trirutile zinc tantalate, substitutional Re impurity at the Ta site, site fraction 1/8
functional: GGA-PBEsol
total magnetic moment per cell: 2 μB
max. atomic spin moment ms: 0.962 μB